CdN₃ in P2₁/c, No. 14
functional: r2SCAN+D3(BJ)
avg. 1NN shell distance (Cd site): 2.357 Å

Cd₂Sn₂Sr in P2₁/m, No. 11
functional: DFT (r2SCAN)
avg. 1NN shell distance (Cd site): 2.967 Å

Cd₄Y in P2₁/m, No. 11, same cell size and shape as YGa₄
functional: DFT (PBEsol)
remark: doubtful: a label or description may not fit the structure that was computed
avg. 1NN shell distance (Cd site): 2.922 Å

Cd₃GeO₄ in P1, No. 1
functional: DFT (r2SCAN)
remark: doubtful: a label or description may not fit the structure that was computed
avg. 1NN shell distance (Cd site): 2.209 Å